Compound, Space group, Case, Theory, Result
CoCuSn2, No. 58, -, RPBE, DOS near EF (about ±0.2 eV) 0.627 states/eV per atom
NbSSe, R3m, +1.6% biaxial strain in the (0001) plane, DFT (LDA), DOS near EF (about ±0.2 eV) 0.944 states/eV per atom; mean Fermi velocity ⟨vF⟩ 2.214 10⁵ m/s
Pd4AuAgSn4, No. 6, -, DFT-PBE, DOS near EF (about ±0.2 eV) 0.347 states/eV per atom
PbZnSSe, No. 38, -, rev-vdW-DF2, DOS near EF (about ±0.2 eV) 0.287 states/eV per atom; mean Fermi velocity ⟨vF⟩ 3.593 10⁵ m/s
CuSnZn2O4, No. 12, under biaxial strain of -0.75% in the (001) plane, DFT-PBE, "DOS near EF (about ±0.2 eV) 0.213 states/eV per atom; E_strained − E_unstrained 0.742 meV/atom; average in-plane normal stress (+ tensile, − compressive) -0.999 GPa"
211 MAX phase Zr2AlC, -, under biaxial strain of -3% in the (0001) plane, DFT-r2SCAN, "DOS near EF (about ±0.2 eV) 0.351 states/eV per atom; E_strained − E_unstrained 31.16 meV/atom; average in-plane normal stress (+ tensile, − compressive) -9.877 GPa"
1T-VS2, P-3m1, on the lattice of VSe2, DFT (LDA), DOS near EF (about ±0.2 eV) 0.852 states/eV per atom; mean Fermi velocity ⟨vF⟩ 2.597 10⁵ m/s; maximum local spin moment 0.014 Bohr magnetons; spin polarisation near the Fermi level 5.56 %
TaHfCN, No. 160, in the unit cell of TaNbCN, DFT (LDA), DOS near EF (about ±0.2 eV) 0.280 states/eV per atom; mean Fermi velocity ⟨vF⟩ 8.081 10⁵ m/s
MoReS4, No. 187, in the unit cell of MoReSe4, rev-vdW-DF2, DOS near EF (about ±0.2 eV) 0.475 states/eV per atom
Li2Ni3Ga, No. 166, under biaxial strain of -1% in the (10-10) plane, DFT-PBEsol, "DOS near EF (about ±0.2 eV) 0.591 states/eV per atom; E_strained − E_unstrained 1.757 meV/atom; average in-plane normal stress (+ tensile, − compressive) -2.135 GPa"
ZrMoN2, No. 166, -, DFT-PBEsol, DOS near EF (about ±0.2 eV) 0.544 states/eV per atom; mean Fermi velocity ⟨vF⟩ 4.817 10⁵ m/s
Al2PSb, No. 123, -, DFT-PBE, DOS near EF (about ±0.2 eV) 0.497 states/eV per atom